Calculated properties

When K3Tl2InO6 in C2/m is calculated with r²SCAN+D3(BJ)-ATM, the volume is 15.2 Å^3/atom.
We ran LAK on ZnNiYSi2 in I-4m2, #119 and found that its volume is 16.1 Å^3/atom.